Computed values

According to r2SCAN, orthorhombic Ir2O8TaV (#71) ((001)-plane biaxial strain: -0.5%) has a net magnetic moment μ of 0.05 μB/atom.
According to optB88-vdW, LaRu2Si2N (I4/mmm) (-1.5% uniaxial strain along [110]) has a theoretical energy gap of 0.00 eV.
According to r2SCAN, KZnSb (F-43m) has a ΔE_f of -0.23 eV/atom.
According to HSE06, hexagonal LiRbTe (#187) has an effective mass of electrons of 0.27 m₀.
At the r2SCAN level, tetragonal CoRuSi2Zr (#119) shows a ΔE_f of -0.78 eV/atom.
At the r²SCAN+rVV10 level, hexagonal CuMgSc (#189) (remark: doubtful: it includes the strain energy of another functional's geometry) shows a ΔE_f of -0.15 eV/atom.
According to PBEsol, WMoIrCo (Pmmm) (+2.4% biaxial strain in the (001) plane) has a density of states within about 0.2 eV of the Fermi energy of 0.553 states/eV per atom, a mean magnitude of the group velocity on the Fermi surface of 5.652 10⁵ m/s, a strain energy E_s of 25.87 meV atom⁻¹ and a mean in-plane normal stress in the tension-positive convention of 12.16 GPa.
At the PBEsol level, Nb8Hf (I4/mmm) (on the lattice of Nb8V) (remark: without LO-TO splitting) shows an ω_max(Γ) of 228 cm-1.
According to r2SCAN, orthorhombic AuPdRhZr (#47) (+0.8% [010] uniaxial strain) has a density of states within about 0.2 eV of the Fermi energy of 0.200 states/eV per atom, a mean magnitude of the group velocity on the Fermi surface of 3.746 10⁵ m/s, a strain energy E_s of 0.595 meV atom⁻¹ and an axial stress under uniaxial loading (tensile positive) of 1.453 GPa.
At the SevenNet-l3i5 (machine-learned potential) level, monoclinic Hg2MgPbS4 (#8) (remark: without LO-TO splitting) shows an ω_max(Γ) of 330 cm-1.
According to PBEsol, CaCuAl (I4/mmm) has an orientationally averaged ρλ figure of merit of 18.00 10⁻¹⁶ Ω m², a product of resistivity and electron mean free path in the ab plane of 12.72 10⁻¹⁶ Ω m², a c-axis resistivity–mean free path product of 106.1 10⁻¹⁶ Ω m², a total-energy difference E − E_P-62m of 6.49 meV atom⁻¹, a Hill-averaged Poisson ratio of 0.234 and a polycrystalline P-wave velocity of 5.333 km s⁻¹.
At the PBEsol level, monoclinic O2Sr (#15) ((001)-plane biaxial strain: -0.75%) shows a softest optical mode frequency at q = 0 (negative if unstable) of 106.8 cm-1, a Tr(κ_L)/3 at 300 K of 4.504 W/(m·K) and a directionally averaged lattice thermal conductivity at 300 K without isotope scattering of 4.512 W/(m·K).